r2SCAN+rVV10 run on WSnS₄ (P3̄m1), P incorporated on the S sublattice (P(S)) (site 3 of 4), 1 in 24 (remark: doubtful) finished: net spin moment of the cell = 0.360 μB, largest spin moment on one atom = 0.092 μB
r2SCAN meta-GGA run on Cu₂Al₃ (P3̄m1) finished: lattice constant a = 4.100 Å, lattice constant c = 4.992 Å, density = 4.753 g/cm³, mean distance to the nearest neighbour = 2.457 Å, shortest distance between two atoms = 2.447 Å [observed: a = 4.106, c = 5.094 Å (τ3)]
DFT (PBEsol) run on Fe3Co2Ni (P4mm) finished: net moment = 1.78 μB per atom
r2SCAN meta-GGA run on TaRuNiCu (Pmmm), Sc incorporated on the Ta sublattice (Sc(Ta)), 1 in 8 finished: substitution energy = -0.62 eV
EV93 run on Cd₄SnSe₅ (I4/mmm) finished: density of states within about 0.2 eV of the Fermi level = 0.124 states/eV per atom
r2SCAN meta-GGA run on δ′-dititanium nitride, Sr incorporated on the Ti sublattice (Sr(Ti)), 1 in 20 finished: lattice constant a = 4.183 Å, lattice constant c = 8.962 Å, mean distance from the doped site to its 3 nearest neighbours = 2.386 Å, change in volume per atom = 3.929 %
r2SCAN meta-GGA run on Ba₂PtPd (P2₁/m), (010) facet, 9.2 Å film finished: work function = 2.76 eV
DFT (PBEsol) run on AgCd2GaO4 (I-42m), (100) surface, 12.8 Å film finished: electron affinity = 6.62 eV
DFT (PBEsol) run on HfZn₂Ga₂ (Cmcm), (001) facet, 7.7 Å film finished: work function = 4.37 eV
DFT (PBEsol) run on HfTi₃Nb₂N₆ (P4/mmm), Zr incorporated on the Hf sublattice (Zr(Hf)), 1 in 4 finished: density of states within about 0.4 eV of the Fermi level = 0.417 states/eV per atom
HSE06 hybrid DFT run on indium antimonide-IV (Cmcm), Nb incorporated on the In sublattice (Nb(In)) (site 1 of 2), 1 in 12 (remark: doubtful: it includes the strain energy of another functional's geometry) finished: substitution energy = 1.48 eV
HSE06 hybrid DFT run on HfTiW₁₄ (Cmmm), neutral Hf-on-W antisite (Hf(W)) (site 1 of 6), 32-atom cell, from the pure elements (remark: doubtful: it includes the strain energy of another functional's geometry) finished: defect formation energy = 0.85 eV
rVV10 run on PtPdTe₃Se, 2D form finished: density of states within about 0.4 eV of the Fermi level = 0.511 states/eV per atom
r2SCAN+rVV10 run on TaMn4Al3 (P4/mmm) finished: net moment = 1.38 μB per atom
r2SCAN+SOC run on WAl12 (Im-3), La substituting for W, 1 in 4 finished: substitution energy = 4.00 eV
r2SCAN+D3(BJ)-ATM run on TlGaF₆ (R3̄), Ge incorporated on the Tl sublattice (Ge(Tl)), 1 in 4 finished: substitution energy = -1.45 eV
vdW-DF2 run on Sr₄MgZn₃ (Pmm2) finished: density of states within about 0.4 eV of the Fermi level = 0.909 states/eV per atom
r2SCAN meta-GGA run on Fe₅Co₂Ni (I4/mmm), neutral Ni-on-Co antisite (Ni(Co)), 32-atom cell, from the pure elements finished: defect formation energy = 0.55 eV
HSE06 hybrid DFT run on Mn₃Fe₄ (C2/m) (remark: doubtful: it includes the strain energy of another functional's geometry) finished: energy of formation = 0.69 eV per atom
HSE12s run on Co₅CuGa₄ (P4/mmm), (110) facet, 6.0 Å film (remark: doubtful) finished: work function = 4.22 eV
SCAN run on Zr₂TaC₂N (P3m1), B incorporated on the C sublattice (B(C)) (next to 3 Ta and 3 Zr), 1 in 8 (remark: doubtful: it includes the strain energy of another functional's geometry) finished: substitution energy = 0.46 eV
r2SCAN meta-GGA run on wurtzite cadmium telluride (P6₃mc), Ta incorporated on the Cd sublattice (Ta(Cd)), 1 in 18 (remark: doubtful: the moment doesn't fit the electron count, so bands are partly filled on this k-mesh) finished: net spin moment of the cell = 2.75 μB, largest spin moment on one atom = 1.610 μB
r2SCAN+rVV10 run on YHfSb (P4/nmm), (001) facet, 8.1 Å film finished: work function = 2.24 eV
HSE06 hybrid DFT run on Ba3PbCu4Te8 (I4mm) (remark: doubtful: it includes the strain energy of another functional's geometry) finished: energy of formation = -0.86 eV per atom